Simulation summary

| formula | symmetry | functional | modulus of rigidity [GPa] | E [GPa] |
|---|---|---|---|---|
| RhPtSb | Pnma | r2SCAN+rVV10 | 42 | 116 |